Calculated properties

| Formula | System | Theory | Remark | Result |
|---|---|---|---|---|
| amorphous SiO2 surface carrying 4.1 × 10¹⁴ OH/cm² | band of the rock of CH3 bonded to C (mixed with the rock of CH3 bonded to N; the highest in wavenumber of 3 such; 3 modes per cell) at the reacting site before the step O-H* + O-Hf(NEtMe)3* → (O)2Hf(NEtMe)2* + HNEtMe (earlier: Hf(NEtMe)4 binds at O-H and loses NEtMe as HNEtMe), 1.5 nm² surface cell | r2SCAN+rVV10 | such values missed their lab check in r2SCAN+rVV10; one small patch, and a learned potential made the glass | harmonic wavenumber (intensity-weighted mean) 1078 cm-1 |
| silicon-I | C_Si-Te_Si, charge 0, C3v symmetry, local vibrational mode: the only one, 2-fold degenerate | RPBE at r2SCAN's lattice | - | harmonic wavenumber (64-site cell, one k-point) 786 cm-1 |
| β-Si3N4(0001) covered with NH2 (6.0 nm⁻²) and NH (6.0 nm⁻²) | band of the symmetric N-H stretch of NH2 bonded to Hf and Si (one mode per cell) at the reacting site after the step N-H* + Hf(NEtMe)4 → N-Hf(NEtMe)3* + HNEtMe, 1.5 nm² surface cell | r2SCAN+rVV10 | such values missed their lab check in r2SCAN+rVV10; the product may have lower forms | harmonic wavenumber 3443 cm-1; anharmonic wavenumber (Morse estimate) 3285 cm-1; harmonic wavenumber with D in place of H 2491 cm-1 |